MS-B86bl run on HfFeGa5 (P4/mmm), [100] axis strained uniaxially by -1.2% finished: density of states within about 0.2 eV of the Fermi energy = 0.365 states/eV per atom, ΔE vs. the undeformed cell = 1.164 meV per atom, uniaxial tensile stress (negative in compression) = -2.162 GPa